Calculated properties

compound  symmetry  case  functional  remark  ¹¹⁵In isotropic hyperfine constant [MHz]  axial hyperfine parameter b for indium-115 (with A∥ = a + 2b) [MHz]
bixbyite indium sesquioxide  Ia$\bar{3}$  N on the O site, charge +2, spin 1/2, about C1 symmetry, nucleus: In with 5 O at 2.09 to 2.21 Å and 1 N at 2.32 Å, 2.32 Å from the atom with the most spin  PBEsol on HSE06 geometries  the isotropic part lacks core polarization  -109  11.8